cubic CaTiO3 (space group Pm-3m) by WC => ΔE<sub>f</sub> -3.2 eV atom⁻¹; vs experiment: CaTiO3 (perovskite, orthorhombic, Pnma): formation enthalpy = -1661 kJ/mol (298 K)
cubic perovskite CaMoO<sub>3</sub> (space group Pm-3m) by DFT-PBEsol => ΔE<sub>f</sub> -2.4 eV atom⁻¹; vs experiment: CaMoO3 (Pnma): formation enthalpy = -1238 kJ/mol
GeSc2Sb2Te7 (space group P3m1) by PET-MAD-S 1.6 (machine-learned potential) (remark: doubtful: it includes the strain energy of another functional's geometry) => ΔE<sub>f</sub> -0.7 eV atom⁻¹
alpha-mercury(I) molybdate by MS2 (remark: doubtful: it includes the strain energy of another functional's geometry) => ΔE<sub>f</sub> -1.2 eV atom⁻¹
Na<sub>5</sub>LiSe<sub>6</sub> (space group P-62m) by DFT (LDA) (remark: doubtful: it includes the strain energy of another functional's geometry) => ΔE<sub>f</sub> -0.8 eV atom⁻¹
Ga<sub>2</sub>InPSb<sub>2</sub> (space group P3m1) by PET-OMat-S (machine-learned potential) => ΔE<sub>f</sub> -0.1 eV atom⁻¹
HgZn<sub>5</sub>Te<sub>6</sub> (space group Cm) by DFT-PBEsol => ΔE<sub>f</sub> -0.4 eV atom⁻¹
vanadium(III) oxyfluoride (VOF) (space group R-3m) by DFT (LDA) => ΔE<sub>f</sub> -2.7 eV atom⁻¹